Task: estimate the PBEsol result for the N(i) (q = 0) defect in SrLaAuGe (F-43m) (supercell size: 32 atoms).
Answer: N(E) within ~0.4 eV of EF 0.334 states/eV per atom

Q: What does PBEsol give for the V(In) (q = 0) defect (site 5 of 6) in In3PAs2 (Cm) (36-atom supercell, referenced to the pure elements) (remark: doubtful)?
A: The E_form is 3.37 eV.

Task: estimate the r²SCAN result for the (100) surface of NiFe (P4/nmm) (4.9 Å film).
Answer: total magnetic moment per atom 1.86 μB/atom

Q: What does PBEsol give for Al5As4Bi (I-4)?
A: The harmonic average of the effective mass of holes over crystal directions is 0.199 mₑ.

Q: What does HSE06 give for Ni3Sn7 (Im-3m) (remark: doubtful)?
A: The N(E) within ~0.4 eV of EF is 0.389 states/eV per atom.

Task: estimate the PBEsol+DMFT result for the (001) Nb2WMo6 surface (C2/m) (slab thickness = 9.8 Å).
Answer: largest screened d-shell local moment in the paramagnetic phase 0.139 μ_B, instantaneous d-shell moment (maximum over sites) 1.804 μ_B and quasiparticle mass renormalisation 1.098

Q: What does TM give for the V(Rh) (q = 0) defect in CaRh3O4 (Pm-3n) (supercell size: 32 atoms) (remark: doubtful: the average over energy may be far from the value at the Fermi level itself, and can even change the other way)?
A: The N(E) within ~0.4 eV of EF is 0.785 states/eV per atom.

Q: What does PBEsol+SOC give for MoVPt2Se8 (P2)?
A: The total magnetic moment per atom is 0.07 μB/atom.

Q: What does r²SCAN give for the (010) surface of BaV2O6 (P21/c) (7.9 Å film)?
A: The ionisation energy is 6.70 eV.

Task: estimate the PET-OMat-S (machine-learned potential) result for Fe2Co4Ni3Pd (P1).
Answer: K0 165 GPa

Q: What does optPBE-vdW give for the S(N) defect in Hf2CN (I41/amd) (1 in every 8 substituted)?
A: The N(E) within ~0.4 eV of EF is 0.230 states/eV per atom.

Task: estimate the HSE06 result for Rb2LiAlF6 (P-3m1).
Answer: average volume per atom 15.2 A^3/atom

Task: estimate the HSE06 result for the Ag(In) defect in Ta3In (Pm-3n) (1 in every 8 substituted).
Answer: substitutional energy 0.87 eV

Task: estimate the r²SCAN result for the (11-20) InGa3AsSb3 surface (R3m) (slab thickness = 10.8 Å).
Answer: surface energy 0.45 J m-2

Task: estimate the PBEsol result for Hf3TiCr2Ir2 (I4mm).
Answer: Poisson's ratio νH in the Hill approximation 0.322, speed of sound (longitudinal, polycrystalline) 4.503 km s⁻¹, aggregate shear-wave velocity VS 2.310 km s⁻¹ and Debye characteristic temperature from elastic data 306.8 K

Q: What does rVV10 give for the P(S) defect (site 6 of 7) in GeSb4S7 (P21/m) (1 in every 28 substituted)?
A: The substitutional energy is 1.84 eV.

Task: estimate the optPBE-vdW result for the V(Cl) (q = 0) defect in ThOHCl (R-3m) (32-atom supercell, referenced to the pure elements).
Answer: E_form 4.41 eV

Q: What does evGW0@r2SCAN give for CdIn2SiAs4 (I-42m)?
A: The calculated energy band gap is 0.97 eV.

Task: estimate the PET-OMat-S (machine-learned potential) result for Sn5Ge5Si6 (Cm).
Answer: Hill-averaged shear modulus GH 34.09 GPa, isotropic Young's modulus in the Voigt–Reuss–Hill (VRH) scheme 84.44 GPa, Poisson's ratio νH in the Hill approximation 0.238 and empirical Vickers hardness estimate 5.148 GPa

Q: What does HSE06 give for the Ti(Pt) defect in L12 PtCu3 (1 in every 8 substituted)?
A: The substitutional energy is 0.99 eV.

Task: estimate the HSE06+D3(BJ) result for SnTeS4 (Pmn21) (remark: doubtful).
Answer: me* 0.25 mₑ

Task: estimate the WC result for a neutral Mg interstitial in Mg3Y3Au2Al (P-62m) (27-atom cell, from the pure elements) (remark: doubtful: it includes the strain energy of another functional's geometry).
Answer: E_form 2.19 eV

Task: estimate the HLE17 result for pyrite palladium pernitride.
Answer: calculated energy band gap 0.00 eV

Task: estimate the PBEsol result for the (11-20) LaPbSbO6 surface (P312) (slab thickness = 5.5 Å).
Answer: ionisation energy 6.83 eV